DFT-PBEsol predicts that a (10-10)-oriented surface of L11 NiCu (space group #166) (5.7 Å thick) has an avg. NN distance r_NN of 2.409 Å, a distance between the top and bottom atomic planes of the slab of 4.792 Å and a minimum atomic pair distance r_min of 2.351 Å.
HSE06@PBE predicts that a (0 1 0)-oriented surface of GaAlAsSb (space group #8) (8.4 Å thick) has an E_vac − E_CBM of 3.69 eV.
LDA (VWN) predicts that a slab model of the (001) surface of Sc-Au compound ScAu2 (slab thickness of about 13 Å) has a density of states within about 0.2 eV of the Fermi energy of 0.659 states/eV per atom.
DFT (LDA) predicts that a neutral Ge interstitial in SnGe (space group P-3m1) (36-atom cell) has a maximum host-atom displacement of 2.180 Å.
DFT (LDA) predicts that the (11-20) surface of GaAlN2 (space group P3m1) (4.7 Å film) (remark: doubtful: it includes the strain energy of another functional's geometry) has an E_surf of 2.39 J/m2.
DFT-PBE predicts that CdHgSTe (space group #160) has a cell volume per atom of 31.4 Å3/atom.
DFT-PBEsol gives the (001) surface of YNbO4 (space group P2/c) (10.5 Å film) an avg. NN distance r_NN of 1.931 Å, a distance between the top and bottom atomic planes of the slab of 9.848 Å and a minimum atomic pair distance r_min of 1.816 Å.
DFT-PBEsol predicts that a neutral Ge-on-Sn antisite in SnGeO4 (space group Cmmm) (24-atom cell, from the pure elements) has a formation energy of 0.08 eV.